Calculations on monoclinic Ga3AlPAs3 [Cm, #8] with PBE yield a harmonic mean of the directional hole effective masses of 0.125 m_0.

Calculations on tetragonal Ba3ZrHf2O9 [P4/mmm, #123] with r2SCAN (remark: doubtful) yield a harmonic mean of the directional hole effective masses of 1.829 m_0.